DFT results

rhombohedral Ge1 Si4 Sn3 (R3m, no. 160) was studied in PET-OMAD-S (machine-learned potential) (remark: without LO-TO splitting), where its top optical phonon equals 445 cm⁻¹.

orthorhombic In1 K1 S1 (Pnma, no. 62) was studied in HSE06, where its energy of formation equals -0.60 eV per atom.

Within WC, orthorhombic Mg3 Se2 Te1 (Imm2, no. 44) is found to have a mean electron mass of 0.18 electron masses.

tetragonal Fe2 Mn1 N1 Zn1 (P4/mmm, no. 123) was studied in optB88-vdW, where its calculated band gap equals 0.00 eV.

rhombohedral Ag1 Br6 Li1 Sn2 (R3, no. 146) was studied in PET-OMat-S (machine-learned potential), where its volume equals 32.1 Å³ per atom.

Within r2SCAN+rVV10, trigonal Ag2 Cu1 Pt3 (P-3m1, no. 164) is found to have an energy of formation of -0.11 eV per atom.

TiPtSi (Pnma) was studied in mBEEF, where its volume equals 14.5 Å³ per atom.

Within SevenNet-0 (machine-learned potential), monoclinic Cd2 S1 Se2 Te1 Zn2 (Cm, no. 8) is found to have a transverse speed of sound in a polycrystal of 1.686 km/s and an elastic Debye temperature of 188.4 K.

orthorhombic P4 Sb1 Y5 (Immm, no. 71) was studied in MACE-MPA-0 (machine-learned potential), where its lowest optical phonon at the zone centre (negative if imaginary) equals 71.22 cm⁻¹.

cubic Al1 Ir1 Rh1 Zn1 (F-43m, no. 216) (biaxially strained by -2.4% in the (110) plane, cell otherwise fixed) was studied in HSE06, where its lowest optical phonon at the zone centre (negative if imaginary) equals 199.7 cm⁻¹.

Within HSE06, orthorhombic Ni1 Si1 (Pmmn, no. 59) (sheared by +1.12% between the [001] and [010] axes) is found to have a calculated band gap of 0.00 eV. Experiment gives unstrained Ni1 Si1 (Pnma) a band gap of 0 eV (metallic, no gap).

BaCaSn2O6 (Imm2) was studied in r²SCAN, where its density equals 6.340 g/cm³, its mean distance to the nearest neighbour equals 2.150 Å, its lattice constant a equals 5.776 Å, its lattice constant b equals 8.066 Å, its lattice constant c equals 5.743 Å and its mean distance from the Ba site to its 5 nearest neighbours equals 2.706 Å.

Within r²SCAN, tetragonal Al1 N1 (P42/mnm, no. 136) (+2% biaxial strain parallel to (110)) is found to have an energy relative to the unstrained cell of 11.81 meV/atom and a mean in-plane stress, positive in tension of 8.761 GPa.

Within LDA, tetragonal Ir2 Ru1 W1 (I-4m2, no. 119) is found to have a density of states within about 0.2 eV of the Fermi level of 0.750 states/eV per atom and a mean Fermi velocity of 4.769 10⁵ m/s.

Within HSE06, Al2CO (I-42d) is found to have a calculated band gap of 2.85 eV.

tetragonal Cu2 O1 Se1 (I-42d, no. 122) was studied in HSE06, where its volume equals 15.2 Å³ per atom.